* monoclinic ZrO2 (P21/c, no. 14), C-Ga pair (C_O–Ga_Zr), charge 0, spin 1/2, on the O site with 3 Zr at a mean 2.09 Å, about C1 symmetry, nucleus: Zr with 7 O at 2.05 to 2.30 Å and 1 C at 2.76 Å, 2.76 Å from the atom with the most spin: r2SCAN on HSE06 geometries (remark: this charge is never the stable one; the isotropic part lacks core polarization; in a test radical the isotropic part was over 25% off the all-electron value) axial ⁹¹Zr hyperfine coupling b (A∥ = a + 2b) -2.50 MHz
* HfZrO4 (Pc, no. 7), C-Sr pair (C_O–Sr_Hf), polar orthorhombic phase, Hf and Zr in alternate (001) planes, charge +1, spin 1/2, on the O site with 2 Hf and 2 Zr at a mean 2.19 Å, about C1 symmetry, nucleus: Zr with 7 O at 2.01 to 2.31 Å, 3.26 Å from the atom with the most spin: DD-PBE0 on HSE06 geometries (remark: this charge is never the stable one; the isotropic part lacks core polarization) axial ⁹¹Zr hyperfine coupling b (A∥ = a + 2b) -2.11 MHz